ωB97M-V//r2SCAN+rVV10 gives the reaction O-H* + Si2Cl6 → O-Si(SiCl3)Cl2* + HCl (first ligand exchange; SiCl3 = trichlorosilyl) on hydroxylated m-HfO₂(001), OH_br density = 7.6 nm⁻² (br = bridging) (1.06 nm² slab cell) (remark: not checked against measurements) an adsorption energy before reaction (negative if bound) of -2.40 eV and a reaction energy (from the separated reactants to the separated products, at the best site found) of -2.13 eV.
r2SCAN + SOC gives LuNi₄B in P6/mmm (remark: not checked against measurements) a Fermi surface area summed over both spins of 20.3 Å⁻², a mean Fermi velocity of 4.34 ×10⁵ m/s and a density of states at the Fermi level of 0.375 states/(eV atom).
r²SCAN predicts that chlorine interstitial defect in amorphous In-Ga-Zn oxide of metal composition In:Ga:Zn = 1:2:1 (where the charge -1 state is a chloride ion with Cl bound to one Zn at 2.30 Å and one In at 2.94 Å, Fermi energy at the conduction band edge, relative to half a Cl₂ molecule) (remark: a learned potential made the glass; not checked against measurements; one site in one model) has a formation energy (charge -1) of -0.14 eV.
LAK on r2SCAN geometries gives an O atom (bonded to 3 In and 1 Zn; 3.19 Å from the defect) at interstitial H (charge -1; as a hydroxyl; nearest metals Zn at 2.4 Å, In at 2.5 Å, In at 2.5 Å, In at 2.6 Å and Ga at 2.9 Å) in InGaZnO₄ (amorphous, low density, 5.53 g/cm³) (remark: such values missed their lab check; a learned potential made the glass; it may ionize in a larger cell; metals trap two of the electrons, and in HSE06 such forms are almost never as stable as charge +1) a quadrupole coupling C_Q of ¹⁷O of -2.16 MHz.
r2SCAN + transition-state theory with r2SCAN vibrations gives aluminum-on-palladium-site plus palladium monovacancy pair in PdAl in P2₁3 (remark: this method missed its lab check on diffusion in compounds) a log10 of the defect's own diffusion coefficient in cm²/s at 300 °C of -20.6.
r2SCAN+rVV10 predicts that B-substituted AlN in the layered hexagonal phase, kept flat, with B at 8.33% cation-site occupancy (in-plane cell vectors of the wurtzite phase's (0001) plane scaled by -1% biaxial strain, one special quasi-random Al₄₄B₄N₄₈ cell) has a mean Bader charge of Al of 2.52 e, a mean Bader charge of B of 2.31 e and a mean Bader charge of N of -2.50 e.
ωB97M-V//ωB97X-D3(BJ) gives the gas-phase dissociation AlF(NH2)2⁻ → AlF(NH2) + NH2⁻ (remark: not checked against measurements; the ion is at best metastable) a dissociation energy at 0 K of 3.74 eV.
HSE06 on r2SCAN geometries predicts that an H atom (of a hydroxyl; nearest O at 0.981 and 1.80 Å; its O has In at 2.12 Å (which has 5 O), In at 2.14 Å (5 O)) at interstitial H (charge +1; as a hydroxyl; nearest metals In at 2.6 Å, In at 2.7 Å, In at 2.7 Å, Zn at 2.9 Å and Ga at 3.0 Å) in a-In–Ga–Zn–O with cation ratio In:Ga:Zn = 3:1:2 (remark: such values missed their lab check, which had only other elements; a learned potential made the glass; the structure isn't a minimum in HSE06) has a quadrupole coupling C_Q of ²H of 0.242 MHz and a field-gradient asymmetry η of 0.08.
transition-state theory on r2SCAN+rVV10 gives trichloro(cyclopentadienyl)hafnium adsorbed on a full inhibitor layer of acetic acid (bound by AcOH + NH2* → C2H3O2* + NH3; 4.3 per nm²) on NH₂/NH-terminated amorphous Si₃N₄ (4.3 NH₂/nm², 4.3 NH/nm²) (lateral cell area: 1.16 nm²) (remark: not checked against measurements; one patch of a glass that a learned potential made; the slab has a lower form; with estimated vibrations) a Arrhenius activation energy of molecular desorption (250 °C) of 0.98 eV, a log10 of the prefactor of molecular desorption in s⁻¹ (250 °C) of 20.7, a log10 of the rate constant of molecular desorption in s⁻¹ (150 °C) of 9.0, a log10 of the rate constant of molecular desorption in s⁻¹ (250 °C) of 11.2 and a log10 of the rate constant of molecular desorption in s⁻¹ (350 °C) of 12.8.
HSE06 (relaxed in HSE06) gives N on O's site in amorphous In-Ga-Zn oxide (In:Ga:Zn = 1:3:2) (at an O site originally bonded to Ga at 1.85 Å, In at 2.06 Å, In at 2.12 Å, Zn at 2.47 Å) (remark: a learned potential made the glass; not checked against measurements, and a related check on crystals missed; the RPA puts such levels lower in energy; one site in one model) a transition level below conduction band (+1/-1) of 1.40 eV.
r2SCAN+rVV10 predicts that Ga(NMe2)3 adsorbed on bare β-Ga2O3(010) (molecular adsorption, coverage 0.73 nm⁻²) (remark: not checked against measurements; counts from the monomer, though the vapour can be largely dimers; the surface is metastable, as it has a lower form; at best metastable, as a reacted form is lower in r2SCAN+rVV10) has an adsorption energy (negative if bound) of -5.08 eV.
rev-vdW-DF2 gives the reaction NiCp2* → Ni(cyclo[CCHCHCHCH])(Cp)* + H* on Ni(111) (remark: this method missed its lab check) an activation barrier from the adsorbed reactant of 0.82 eV and an energy of the transition state relative to the gas-phase reactant of -0.92 eV.
PBEsol ΔSCF on r2SCAN+rVV10 geometries gives a C atom (bonded to 2 H, C and S) of intact adsorbed EtSH on adsorbate-free Ru(0001) (surface coverage 0.99 nm⁻²) (remark: not checked against measurements; at best metastable, as a reacted form is lower) a core-level C 1s binding-energy shift (relative to C bonded to 2 H, C and S in gaseous EtSH, after adding the adsorbate-free surface's work function) of -1.43 eV.
r2SCAN+rVV10 gives free-standing GeO₂ in the rutile structure (P42/mnm, (001) slab, thickness = 10 cation layers) (pristine surface) (remark: not checked against measurements) an effective coordination number in cation layer 1 (counted from the surface, mean of both faces) of 4.0, an effective coordination number in cation layer 2 (counted from the surface, mean of both faces) of 5.8, an effective coordination number in cation layer 3 (counted from the surface, mean of both faces) of 5.9, an effective coordination number in cation layer 4 (counted from the surface, mean of both faces) of 6.0 and an effective coordination number in cation layer 5 (counted from the surface, mean of both faces) of 6.0.
scalar-relativistic r2SCAN gives an isolated system of one neutral phosphorus atom and one neutral rubidium atom (lowest electronic state found, relative to the separated-atom limit) (remark: not checked against measurements) an interaction energy (0.2 Å apart) of 10360.8 eV, an interaction energy (0.25 Å apart) of 6381.6 eV, an interaction energy (0.3 Å apart) of 4152.4 eV, an interaction energy (0.35 Å apart) of 2850.1 eV, an interaction energy (0.4 Å apart) of 2049.6 eV and an interaction energy (0.45 Å apart) of 1519.7 eV.
HSE06-D3(BJ)//r2SCAN+rVV10 gives the reaction O-H* + TiCl4 → O-TiCl3* + HCl (first ligand exchange) on non-crystalline Ta₂O₅ with 4.7 surface OH per nm² (1.27 nm² slab cell) (remark: not checked against measurements; one patch of a glass that a learned potential made) an adsorption energy before reaction (negative if bound) of -1.39 eV, a reaction energy (from the separated reactants to the separated products) of -0.89 eV, a reaction energy (from the separated reactants to the separated products, at the best site found) of -1.08 eV, a reaction energy (from the separated reactants to the adsorbed products, before desorption) of -1.36 eV and a desorption energy of the gaseous product of 0.48 eV.
HSE06 predicts that substitutional vanadium on the silicon site in sinoite (Si₂ON₂) has a distance from the V atom to its nearest neighbour, O (charge -2) of 1.91 Å and a displacement of the V atom from the lattice site (charge -2) of 0.29 Å.
RPBE//rev-vdW-DF2 gives an adlayer of Cp on Pt(111) (1.69 nm² cell) (remark: not checked against measurements; a forced packing, past saturation) a mean formation energy per adsorbate (4.7 per nm², against CH4(g) and H2(g)) of 7.74 eV.
ωB97M-V//r2SCAN+rVV10 gives the reaction CH3* + H* → CH4(g) (recombinative desorption) at two bonded surface atoms (Ga-CH3 and N-H) on otherwise clean (10-10) surface of GaN subjected to −3.0% strain in the surface plane (1.24 nm² slab cell) (remark: r2SCAN+rVV10 missed its lab check on barriers) an activation barrier of 2.69 eV and a reverse barrier (from the adsorbed products) of 1.14 eV.
binary-encounter-Bethe (BEB) theory on Hartree-Fock orbitals with an ωB97M-V threshold gives gaseous SnCl2(NEt2) (name: dichloro(diethylamido)tin) (remark: not checked against measurements) a total electron-impact ionization cross section at 70 eV of 22.3 Å², a total electron-impact ionization cross section at 100 eV of 21.5 Å², a total electron-impact ionization cross section at 200 eV of 16.7 Å², a total electron-impact ionization cross section at 500 eV of 9.63 Å² and a total electron-impact ionization cross section at 1000 eV of 5.79 Å².
r2SCAN on r2SCAN+rVV10 geometries gives one triplet O2 molecule in BPSG oxide with atomic ratios B/Si = 3/14 and P/Si = 2/14 (simulation cell Si₂₈B₆P₄O₇₅) (at one cell's bottleneck, in a ring of 5 Si, 1 B, 1 P and 7 O atoms, centred 2.21 Å from the nearest atom of the undisturbed glass, closest contact O to B 2.46 Å) (remark: not checked against measurements; the glass is a bond-switching model; the search can miss sites where the gas takes an electron or reacts) a barrier to permeation (highest point of the easiest path through the glass, relative to the free gas) of 0.61 eV and a barrier to diffusion (highest point of the easiest path through the glass, relative to the lowest site) of 0.69 eV.
rev-vdW-DF2//r2SCAN+rVV10 predicts that bis(cyclopentadienyl)dihydridomolybdenum adsorbed on a full inhibitor layer of acetylacetone (enol) (bound by Hacac → C5H7O2* + ½ H2; 2.7 per nm²), less one molecule per cell, on clean tungsten (110) surface (lateral cell area: 1.48 nm²) (remark: not checked against measurements) has a molecular adsorption energy (negative if bound) of -2.08 eV.
LAK on r2SCAN geometries gives an O atom (bonded to 1 In and 2 Ga; 3.50 Å from the defect) at interstitial H (charge -1; as H on metal; nearest metals Ga at 1.7 Å, Zn at 1.7 Å, In at 3.0 Å, Ga at 3.0 Å and In at 3.2 Å) in a-In–Ga–Zn–O with cation ratio In:Ga:Zn = 2:2:1 (remark: such values missed their lab check; a learned potential made the glass; usually not the lowest form at this charge; includes a lasting rearrangement of the glass; the sign means little, as η is near 1) a quadrupole coupling C_Q of ¹⁷O of 3.93 MHz.
RPBE ΔSCF on r2SCAN+rVV10 geometries predicts that a Cl atom (bonded to Sn) of intact adsorbed SnCl4 on pristine (010) facet of Pnma NiSi (smallest lattice constant b) (surface coverage 0.89 nm⁻²) (remark: its lab check passed, but had no case like this; the thin slab distorts; the surface is metastable, as it has a lower form; partly dissociated, with a bond stretched by over 18%; at best metastable, as a reacted form is lower; a charge-transfer final state, so the main line may lie higher) has a core-level Cl 2p3/2 binding energy (from the Fermi level, calibrated to one measured line) of 198.39 eV.